We ran LAK on r²SCAN geometries on an O atom (bonded to 1 In and 3 Ga; 3.14 Å from the defect) at an O vacancy holding one H (charge -1; as H on metal; the missing O was bonded to 2 In, 1 Ga and 1 Zn; nearest metals In at 1.8 Å, Zn at 1.9 Å, Ga at 2.3 Å, In at 2.6 Å and Zn at 3.0 Å) in amorphous InGaZnO4 (a-InGaZnO4) (remark: such values missed their lab check; a learned potential made the glass; it may ionize in a larger cell; metals trap two of the electrons, and in HSE06 such forms are almost never as stable as charge +1) and found that its electric quadrupole coupling constant C_Q of the O-17 nucleus is -2.81 MHz.
We ran r²SCAN+rVV10 on rescaled rev-vdW-DF2 geometries on Ni/Si-terminated NiSi(010) with one Ni atom 1.6 Å below the surface replaced by Pt (axes chosen so that b < a < c) (remark: the same calculation in rev-vdW-DF2 missed its lab check on pure metals) and found that its E_sub (Pt from Pt(s), Ni to FM Ni(s)) is -0.29 eV and its E_seg (vs. equivalent site 5.0 Å deep, negative when this site is preferred) is -0.03 eV.
When a pair made of beryllium on the silicon site and vanadium on the silicon site in 4H-carborundum [P6_3mc] (lowest-energy configuration for each charge state) is calculated with hybrid DFT (HSE06) (remark: not checked against measurements), the minimum principal component of the elastic dipole tensor for q = 0 (positive = expansive) is -0.7 eV, the middle principal value of the elastic dipole tensor P_ij at q = 0 (positive = expands the crystal) is 2.1 eV and the largest eigenvalue of the defect force-dipole tensor at charge 0 (positive when the defect expands the lattice) is 4.2 eV.
When a Ga atom (in C12H31GaN3; bonded to 3 N, and to O of the surface) of reacted Ga(NEt2)3 (turned into C12H31GaN3 (with H from the slab, on O)) on α-cristobalite SiO2 (101) with silanol number α_OH = 4.9 nm⁻² (single silanols) (adsorbed at an areal density of 0.61/nm²) is calculated with r²SCAN+rVV10 (remark: other products may be lower), the shortest Ga-N bond distance is 1.84 Å, the length of the longest gallium–nitrogen bond is 2.10 Å, the Ga–O(surf) bond length is 1.84 Å and the height relative to the topmost heavy atom of the surface before adsorption is 1.7 Å.
When a nitrogen–copper defect pair (N_O–Cu_i) in corundum (aluminum(III) oxide) (charge +2, spin 1, about C1 symmetry, nucleus: O with 4 Al at 1.90 to 2.09 Å and 1 Cu at 1.94 Å, 1.94 Å from the atom with the most spin, mean of 2 alike) is calculated with DD-PBE0 on HSE06 geometries, the ¹⁷O A_iso is -22.0 MHz, the anisotropic part b of the ¹⁷O hyperfine interaction (A∥ = a_iso + 2b) is -11.2 MHz and the ∫(ρ↑ − ρ↓) dV over the atom's Voronoi cell is 0.118 electrons.
We ran DFT (PBEsol) on polar orthorhombic HfO2 (S.G. 29, Pca21), 3.12% O site vacancies, uncompensated ((001) film, +2% biaxial, Hf32O62 cell, uniform switching via Pbcm (O across cation planes)) (remark: not checked against measurements) and found that its ΔE_sw (switching barrier) is 140.2 meV per formula unit, its total energy change on polarization reversal with the dopant configuration frozen is 0.0 meV per formula unit and its ferroelectric polarization P_s along c, half of the total reversal 2P_s is 68.1 μC cm⁻².
When rock-salt AlN co-doped with 12.5 at.% Mg and 4.17 at.% W (cation basis) (fully relaxed Al40Mg6W2N48 supercell, one special quasi-random structure) is calculated with DFT (r2SCAN) (remark: not checked against measurements), the a-axis length is 4.093 Å.
We ran HSE06 on r²SCAN geometries on an added Ni atom in a-MgSiO3 (electron chemical potential at midgap) (remark: not checked against measurements; a learned potential made the glass) and found that its stable charge state q is 1 e.
We ran PBEsol on r²SCAN geometries on Os migration by the vacancy mechanism in Ir [Fm-3m] (on Ir's site, paired with a vacancy of Ir) (remark: not checked against measurements) and found that its migration barrier in all three dimensions is 3.34 eV, its energy of the highest solute–vacancy exchange transition state above the lowest-energy solute–vacancy pair is 3.34 eV and its solute–vacancy binding energy (positive = attractive) is -0.03 eV.
When a Cl atom (in AlCl2; bonded to Al) of the adsorbed product of the step O-H* + AlCl3 → O-AlCl2* + HCl on non-crystalline HfO2 carrying 6.7 OH per nm² of surface (adsorbed at an areal density of 0.84/nm²) is calculated with PBEsol ΔSCF on r²SCAN+rVV10 geometries (remark: its lab check passed, but had no case like this; one small patch, and a learned potential made the glass; the product may have lower forms), the Cl 2p3/2 binding energy (referenced to the vacuum level of the adsorbate-free surface, calibrated to one measured line) is 203.51 eV.
We ran r²SCAN + T-matrix and Boltzmann transport on silicon on the tellurium site (SiTe) in ZnTe (zinc telluride) (-2 charge state, 1 × 10²⁰ defects per cm³, excluding phonon scattering by free carriers) (remark: this method missed its lab check on dopants that give free carriers; the change in the bonds probably reaches beyond the atoms calculated) and found that its average inverse relaxation time for phonon-defect scattering at 0.5 THz (mass term only) is 0.050 ns⁻¹, its average inverse relaxation time for phonon-defect scattering at 1 THz (mass term only) is 0.92 ns⁻¹, its average inverse relaxation time for phonon-defect scattering at 1.5 THz (mass term only) is 7.1 ns⁻¹ and its average inverse relaxation time for phonon-defect scattering at 2 THz (mass term only) is 26 ns⁻¹.
When B at the symmetric Σ5 (210)[001] tilt GB in W (bcc) (W-site substitution, solute areal density 1.11 nm⁻²) is calculated with PBEsol + Landauer transport (remark: the same calculation in r2SCAN missed its lab check on pure metals' clean boundaries; the solute changed the boundary's structure; the functionals differ widely on the added resistance; may not be converged), the Δγ_GB (specific resistance change from the clean GB) is -0.12 fΩ m², the AR is 1.21 fΩ m², the average reflection probability R is 53.0 % and the G/A (Landauer) is 0.4390 ×10¹⁵ S/m².
We ran rev-vdW-DF2 on the reaction 1/2 [Cu(Me-amd)]2(g) + 1/2 B2H6(g) → Cu(s) + BH2N(C(CH3)(NCH3))(CH3)(g) + 1/2 H2(g) (Me-amd: N,N'-dimethylacetamidinate) (remark: this method missed its lab check, putting depositions too far uphill) and found that its ΔE_elec of reaction is -1.13 eV, its Δ_rG at 200 °C, p_i = 1 bar for every gas is -1.57 eV, its Δ_rG at 300 °C, p_i = 1 bar for every gas is -1.65 eV and its Δ_rG at 400 °C, p_i = 1 bar for every gas is -1.73 eV.
When an O atom (neighbours Ga at 1.85 Å (which has 4 O), Zn at 2.01 Å (3 O), Zn at 2.07 Å (5 O), Ga at 2.13 Å (5 O); 2.76 Å from the defect) at an O vacancy (charge 0; the missing O was bonded to 1 Ga and 3 Zn; nearest metals Zn at 1.7 Å, Zn at 1.7 Å, Zn at 1.9 Å, Ga at 2.1 Å and Ga at 3.3 Å) in amorphous multicomponent oxide with In, Ga and Zn cations in a mole ratio of 1:3:6 (broadening = 1 eV, energy calibrated to expt. ZnO peak) is calculated with LAK with a full core hole on r²SCAN geometries (remark: such values missed their lab check; a learned potential made the glass), the onset energy of the oxygen K-edge NEXAFS spectrum at the 0.25 Mb level is 531.92 eV, the centroid energy of the O K-edge absorption spectrum between 528 and 548 eV is 538.60 eV, the O K-edge XAS peak position (1st of 3 peaks) is 534.1 eV, the hν at the 2nd of 3 O K-edge absorption maxima is 539.9 eV and the O K-edge absorption peak energy (3rd of 3 peaks) is 546.3 eV.
We ran optB88-vdW//rev-vdW-DF2 on SiH3SiH2SiH2 adsorbed on the Si-terminated (10-12) face of NbSi2 after preadsorption of 7.8 CH3O species per nm² (lateral cell area: 1.53 nm²) (remark: the same calculation in rev-vdW-DF2 missed its lab check on clean surfaces; the surface itself rearranges; the layer rearranges into a higher form than its reference, and a lower one may exist; an adsorbed state may be short-lived) and found that its adsorption energy penalty vs. the clean surface (positive = weaker binding) is 1.75 eV.
We ran r²SCAN+rVV10 on the band of the twist of NH2 bonded to Hf and Si (mixed with the wag of NH2 bonded to Hf and Si; the higher in wavenumber of 2 such; one mode per cell) at the reacting site after the step N-HfCl(NH2)2* + NH3 → N-Hf(NH2)3* + HCl (earlier: HfCl4 binds at N-H and loses Cl as HCl, then NH3 replaces the grafted group's Cl with NH2, releasing HCl (twice)) on β-Si3N4(0001) with 6.0 NH2 and 6.0 NH per nm² (1.5 nm² cell) (remark: such values missed their lab check in r2SCAN+rVV10; the product may have lower forms) and found that its ν̃_harm is 1033 cm-1.